[r2SCAN+rVV10] BaMnSbF (P4/nmm) (remark: or more): hole mass in the heaviest direction = 50 mₑ
[r2SCAN] Tl2Pd3S4 (Fmmm): formation energy = -0.5 eV per atom